Calculated properties

* HfZrO4 [Pc], W on Hf's site, polar orthorhombic phase, Hf and Zr in alternate (001) planes, charge -2, spin 1, about C1 symmetry, nucleus: O with 2 Zr at 2.12 to 2.24 Å, 1 W at 2.18 Å and 1 Hf at 2.24 Å, 2.18 Å from the atom with the most spin: r2SCAN on HSE06 geometries (remark: this charge is never the stable one) Voronoi spin population of the atom 0.078 electrons
* a-InGaZnO (In:Ga:Zn = 1:1:2), Zn atom (bonded to 4 O; 3.48 Å from the defect) at interstitial H (charge -1; as a hydroxyl; nearest metals Zn at 2.2 Å, In at 2.4 Å, Zn at 2.4 Å, Zn at 2.7 Å and Zn at 3.0 Å): HSE06 on r2SCAN geometries (remark: such values missed their lab check; a learned potential made the glass; it may ionize in a larger cell; metals trap two of the electrons, and in HSE06 such forms are almost never as stable as charge +1) C_Q (e²qQ/h) of ⁶⁷Zn -24.9 MHz
* gas-phase reaction of Pt(CH3)2(CO) with H2O giving the oxidative-addition product PtH(CH3)2(OH)(CO): ωB97M-V//ωB97X-D3(BJ) (remark: this method missed its lab check on activation energies) Δ‡H at 298 K (singlet PES, referenced to separated reactants) 105.5 kJ mol⁻¹
* amorphous SiO2 with 4.1 OH groups/nm², intact adsorbed SiMe3F, adsorbate coverage of 0.69 per nm²: r2SCAN on r2SCAN+rVV10 geometries (remark: one small patch, and a learned potential made the glass; the surface is metastable, as it has a lower form) ΔE_vac (adsorbate-covered minus adsorbate-free surface) -0.11 eV
* step ZrI4* + AlH3* → AlH3I* + ZrI3* on ZrAl3(110) (D0_23 structure, Al-terminated): rev-vdW-DF2 (remark: this method puts whole depositions too far uphill) energy of reaction with all species adsorbed separately 0.41 eV
* aqueous Al–As oxidation reaction between Br2 and the Al(OH)2(H2O)–AsH2 molecular cluster model of AlAs, stepwise oxidation mechanism, 3 additional explicit waters, etchant concentration 1 mol/L: r2SCAN-D4/SMD//B3LYP-D4 (remark: this method missed its lab check; rough, as its top isn't a saddle; the metal has fewer neighbors than in many solids, so may react far more easily than its film; the metal may hold too few waters; ωB97M-V's barriers on metals are below measured ones) maximum Gibbs energy rise from the reactants or any minimum to a later transition state at 25 °C 3.4 kJ mol⁻¹, log₁₀(k_TST/s⁻¹) per bond (25 °C, [etchant] = 1 M) 12.2
* atomic F adsorbed on Si-terminated PtSi(011) (axes b < a < c) precovered with 5.1 F per nm², 1.58 nm² cell: rev-vdW-DF2 (remark: the surface itself rearranges) net Bader charge of the adsorbate -0.84 e, ΔΦ_ads 0.05 eV, highest harmonic wavenumber of the adsorbate 675 cm⁻¹
* tetragonal Al2SbAs [P-4m2], In_Al, ordered compound, μ_i set to the pure elements: r2SCAN+rVV10 with HSE06 band edges (remark: not checked against measurements) formation energy (E_F = E_g/2) 0.33 eV, most stable charge state with the Fermi level at midgap 0.00 e
* wurtzite-phase CdSe (P6_3mc) with an In concentration of 2.4×10²⁰ cm⁻³ (1.39% of the Cd sites), ordered doping with neutral centers, lattice parameters constrained to undoped r2SCAN+rVV10 values, excluding spin-orbit coupling: LAK on r2SCAN geometries (remark: the same calculation in HSE06 missed its lab check) increase in the optical gap ΔE_g,opt (undoped host, rigid bands, equal electron density) 0.829 eV, optical effective mass of the undoped host in the rigid-band approximation at the same electron concentration 0.269 m_0, unscreened free-carrier plasma energy from rigid filling of the undoped host's conduction bands to the same electron concentration 1.12 eV
* pristine Ir(111), C atom (in C6H18HfN3; bonded to 3 H and N; C-N 1.47 Å; one of 5 alike) of the adsorbed product of the step Hf(NMe2)4 → Hf(NMe2)3* + NMe2*, adsorbate coverage of 0.98 per nm²: RPBE ΔSCF on r2SCAN+rVV10 geometries (remark: not checked against measurements; the product may have lower forms) core-level C 1s binding-energy shift (relative to C bonded to 3 H and N in gaseous Hf(NMe2)4, a mean over 8 such atoms, after adding the adsorbate-free surface's work function) -0.21 eV
* amorphous InGaZnO4 quenched at 3 K/ps, O atom (bonded to 1 In, 1 Ga and 1 Zn; to 1 In, 1 Ga and 2 Zn without the defect; 2.85 Å from the defect) at an O vacancy with one H 3.7 Å away (charge -1; as H on metal; the missing O was bonded to 1 In, 1 Ga and 2 Zn; the metals nearest to the vacant site are Ga at 1.2 Å, Ga at 1.7 Å, Ga at 2.8 Å, Zn at 3.0 Å and In at 3.3 Å): r2SCAN (remark: not checked against measurements; a learned potential made the glass; it may ionize in a larger cell; metals trap two of the electrons, and in HSE06 such forms are almost never as stable as charge +1; without the cell's charged background, about 0.2 eV higher per unit of positive charge; with the core hole its sign may differ) O 1s binding energy shift in the initial-state approximation, relative to the O mean in the pristine film -0.15 eV, initial-state O 1s core-level shift (CLS) from the same atom's binding energy in the pristine structure -0.51 eV
* B1 lead sulfide, Mg_Pb: HSE06 (remark: this method missed its lab check) only stable charge state q 0.00 e
* reaction Hf(CH3)2(Cp)* → Hf(CH3)2* + (Cp)* on Si-terminated HfSi(210) (axes b < c < a): optB88-vdW//rev-vdW-DF2 (remark: this method puts whole depositions too far uphill) energy of reaction with all species adsorbed separately 0.79 eV
* monoclinic HfO2(-111) hydroxylated to 2.3 terminal OH/nm² and 2.3 bridging OH/nm², reaction O-H* + ZrBr4 → O-ZrBr3* + HBr (first ligand exchange), cell area 1.31 nm²: rev-vdW-DF2//r2SCAN+rVV10 (remark: r2SCAN+rVV10 missed its lab check on barriers; a barrierless path may exist; a higher saddle may lie on the way; a lower path may exist; other bonds change too) E_a (from the adsorbed state) 1.24 eV, energy of the transition state with respect to the infinitely separated reactants -1.34 eV, ΔE‡_rev (adsorbed products → TS) 0.28 eV
* amorphous HfO2 film on amorphous InGaZn4O7, O atom (bonded to 1 H at 0.98 Å, 1 Zn at 1.95 Å and 1 Hf at 2.15 Å; bonded to the added H; 0.2 Å into the amorphous HfO2 from the interface) at an O vacancy with added H (charge +3; 1.0 Å into the amorphous HfO2 from the interface) in a stack: PBEsol ΔSCF on HSE06 geometries (remark: atoms' shifts narrowly missed their lab check; one small model of the interface; includes a wider rearrangement of the stack; atoms move off their sites; the passivant doesn't stay bonded at the defect) ΔE_B(O 1s) referenced to the average line position inside the a-HfO2 layer without the defect 1.94 eV, oxygen 1s chemical shift excluding final-state screening, referred to the average photoemission line inside the amorphous HfO2 film without the defect 1.45 eV, screening contribution to the O 1s binding-energy shift with respect to the average inside the a-HfO2 without the defect 0.49 eV
* a-InGaZnO (In:Ga:Zn = 4:2:3), O atom (bonded to 1 In, 1 Ga and 1 Zn; 3.23 Å from the defect) at an O vacancy with one H 3.7 Å away (charge -1; as H on metal; the missing O was bonded to 1 In, 1 Ga and 2 Zn; the metals nearest to the vacant site are Zn at 1.6 Å, In at 2.0 Å, In at 2.2 Å, Zn at 2.3 Å and Ga at 3.0 Å): HSE06 on r2SCAN geometries (remark: such values missed their lab check; a learned potential made the glass; it may ionize in a larger cell; metals trap two of the electrons, and in HSE06 such forms are almost never as stable as charge +1) ¹⁷O C_Q 6.06 MHz
* amorphous In-Ga-Zn oxide (In:Ga:Zn = 4:1:1), O atom (bonded to 3 In and 1 Ga; 2.81 Å from the defect) at an O vacancy holding one H (charge -1; as H on metal; the missing O was bonded to 3 In; nearest metals In at 2.0 Å, In at 2.1 Å, In at 2.3 Å, In at 3.1 Å and In at 3.3 Å): r2SCAN (remark: such values missed their lab check; a learned potential made the glass; metals trap two of the electrons, and in HSE06 such forms are almost never as stable as charge +1; includes a lasting rearrangement of the glass; the sign means little, as η is near 1) ¹⁷O C_Q -2.29 MHz, electric-field-gradient (EFG) asymmetry η 0.93
* a-InGaZnO (In:Ga:Zn = 1:3:6), O atom (bonded to 1 In, 1 Ga and 2 Zn; 2.81 Å from the defect) at interstitial H (charge -1; as H on metal; nearest metals In at 1.8 Å, Zn at 1.9 Å, Zn at 2.5 Å, Zn at 3.0 Å and Zn at 3.0 Å): r2SCAN (remark: such values missed their lab check; a learned potential made the glass; usually not the lowest form at this charge) ¹⁷O C_Q 2.47 MHz, electric-field-gradient (EFG) asymmetry η 0.86
* amorphous In-Ga oxide (In:Ga = 1:5), O atom (bonded to 3 Ga; 3.26 Å from the defect) at interstitial H (charge +1; as a hydroxyl; nearest metals Ga at 2.3 Å, Ga at 2.6 Å, Ga at 2.8 Å, Ga at 2.8 Å and Ga at 2.8 Å): r2SCAN (remark: such values missed their lab check; a learned potential made the glass) ¹⁷O C_Q 5.98 MHz, electric-field-gradient (EFG) asymmetry η 0.05
* gaseous AlH2(NEtMe2), name: (ethyldimethylamine)dihydridoaluminium: binary-encounter-Bethe (BEB) theory on Hartree-Fock orbitals with an ωB97M-V threshold (remark: this method missed its lab check) σ_max (total electron-impact ionization) 17.1 Å²
* one Se atom on free-standing monolayer h-BN with a four-atom hole (one B and its three neighbours): RPBE-D3(0) on r2SCAN+rVV10 geometries (remark: r2SCAN+rVV10 missed the one such barrier measured; bonds of the sheet break open; only between two bound sites, not for getting free; leaving the opening costs more; partly strain, at r2SCAN+rVV10's lattice constant) ΔE‡ for passage through the sheet (from the landing site) 1.35 eV
* rutile titanium dioxide, (F_O + F_O) complex, q = 0, S = 1, approximate C2 symmetry: PBEsol on HSE06 geometries N↑ − N↓ summed over all F atoms 0.00 electrons, N↑ − N↓ summed over all O atoms 0.05 electrons, N↑ − N↓ summed over all Ti atoms 1.95 electrons
* tetragonal barium titanate (BaTiO3) [P4mm], tetragonal perovskite, (011)[100] shear, other stresses relaxed: r2SCAN (remark: in r2SCAN the structure is unstable, or nearly so, even before it's strained) Ti-O bond length (most elongated bond of this type) under a shear strain of 0% 1.993 Å, Ti-O bond length (most elongated bond of this type) under a shear strain of 1.4% 2.155 Å, Ti-O bond length (most elongated bond of this type) under a shear strain of 1.92% 2.168 Å, Ti-O bond length (most elongated bond of this type) under a shear strain of 2.4% 2.171 Å, Ti-O bond length (most elongated bond of this type) under a shear strain of 3.5% 2.176 Å, Ti-O bond length (most elongated bond of this type) under a shear strain of 7% 2.199 Å
* alpha-Al2O3 [R-3c], Ga on Al's site next to Zn on Al's site, charge +1, spin 1, about C1 symmetry, nucleus: Zn with 6 O at 1.92 to 2.23 Å, part of the defect, 2.23 Å from the atom with the most spin: HSE06 (remark: HSE06, which gave the structure, may spread the hole too far; the isotropic part lacks core polarization) ⁶⁷Zn Fermi contact parameter a -57.5 MHz, ⁶⁷Zn dipolar hyperfine coupling T (A∥ = a_iso + 2T) -5.17 MHz
* Rh_Mo defect 2.4 Å beneath the Si-terminated hexagonal MoSi2(10-11) surface: rev-vdW-DF2 (remark: this method missed its lab check on pure metals) substitution energy E_sub (Rh on the Mo site, elemental solid reference states) -0.25 eV, seg. energy (ref. like site at depth 4.6 Å, negative favors this site) -0.61 eV
* CH3NCCH(ads) → CH3N(ads) + CHC(ads) on ScSi(010) (Sc/Si termination, cell axes c < a < b): RPBE//rev-vdW-DF2 (remark: not checked against measurements) energy of reaction with all species adsorbed separately 0.96 eV
* a-InGaZnO (In:Ga:Zn = 10:1:1), O atom (bonded to 3 In; 3.57 Å from the defect) at interstitial H (charge -1; as H on metal; nearest metals In at 1.8 Å, In at 2.8 Å, Zn at 2.9 Å, Ga at 3.2 Å and In at 3.2 Å): HSE06 on r2SCAN geometries (remark: such values missed their lab check; a learned potential made the glass; usually not the lowest form at this charge; includes a lasting rearrangement of the glass; the sign means little, as η is near 1) ¹⁷O C_Q 5.03 MHz
* 2H-aluminum nitride, (Ca_Al + Mg_Al) complex, charge -1, spin 1/2, about Cs symmetry, nucleus: Al with 4 N at 1.86 to 1.89 Å, 1.86 Å from the atom with the most spin, mean of 2 alike: PBEsol on HSE06 geometries (remark: the isotropic part lacks core polarization) ²⁷Al isotropic hyperfine coupling constant -21.4 MHz, axial part b of the aluminum-27 hyperfine interaction (A∥ = A_iso + 2b) 0.70 MHz
* H loss from adsorbed AlH(CH3)2 to give Al(CH3)2* and H* on the Al/Rh termination of RhAl(110) in the presence of preadsorbed Rh (15.8 atoms nm⁻²), supercell area of 1.01 nm²: harmonic transition-state theory on r2SCAN+rVV10//rev-vdW-DF2 (remark: the same calculation in rev-vdW-DF2 missed its lab check on clean surfaces' barriers) reactive sticking coefficient at 300 °C (log10) 0.0
* silicon-I, (Ga_Si + Sn_Si) complex, ground-state structure at each charge state q: DD-r2SCAN (remark: one charge would lose its carrier to a band) charge-state transition level (0/+) referenced to the VBM -0.10 eV, d(E_T − E_V)/dp, +1/0 level -2 meV/GPa, rate of change with pressure of E_C − E_T for the (+1/0) level -15 meV/GPa
* clean Cu2O(111), C atom (bonded to 3 H and C; one of 2 alike) of intact adsorbed iPrOH, adsorbate coverage of 0.81 per nm²: r2SCAN on r2SCAN+rVV10 geometries (remark: another termination may be more stable; the surface is metastable, as it has a lower form; includes a rearrangement of the slab) ground-state Bader charge of C 0.05 e, final-state Bader charge of C, including the core-hole charge -1.13 e, number of electrons gained by the adsorbate on core-hole formation from Bader analysis, which overestimates the charge transfer 0.14, CLS_max − CLS_min for C 1s over like atoms (initial state) 0.09 eV
* single Cs atom adsorbed on a suspended h-BN monolayer: HSE06 (remark: the electrons may not be bound; the conduction band edge is a weakly bound state; such values missed their lab check) charge-state transition level (0/+) under the CBM 2.17 eV